{"compound": "IrPdNi5", "space_group": "#44", "method": "r2SCAN", "net spin moment [μB/atom]": 0.64}
{"compound": "MnSiAl2", "space_group": "#139", "method": "HSE06", "net spin moment [μB/atom]": 0.88}
{"compound": "FeCo3Ni3", "space_group": "P63/m", "method": "HSE06", "net spin moment [μB/atom]": 1.48}
{"compound": "PtPd3Ni4", "space_group": "#139", "system": "-3% biaxial strain in the (001) plane", "method": "PBEsol", "net spin moment [μB/atom]": 0.51}
{"compound": "Y2Co5P2", "space_group": "#123", "system": "+3% biaxial strain in the (001) plane", "method": "r2SCAN", "net spin moment [μB/atom]": 0.37}
{"compound": "Co2GaGe", "space_group": "#225", "system": "on the lattice of Co2AlGe", "method": "rSCAN", "net spin moment [μB/atom]": 0.34}
{"compound": "C4H16Cl4FeN2", "space_group": "#14", "system": "at 1.5 GPa", "method": "HISS", "net spin moment [μB/atom]": 0.15}
{"compound": "TiNiCo2", "space_group": "#123", "system": "at 5 GPa", "method": "LDA", "net spin moment [μB/atom]": 0.23}